Simulation summary

NiMnSe2 (R-3m)
functional: DFT (r2SCAN)
density: 6.29 g/cm³
energy above competing phases: 44 meV/atom
cohesive energy: 3.83 eV/atom
states at Fermi level: 0.03 per eV per atom